DFT results

TASK gives cubic Li2AgSn (F-43m, No. 216) (remark: not checked against measurements) a Fermi surface area (both spin channels included) of 25.1 Å⁻², an average Fermi velocity of 11.2 ×10⁵ m/s and a density of states at the Fermi level of 0.250 states/(eV atom).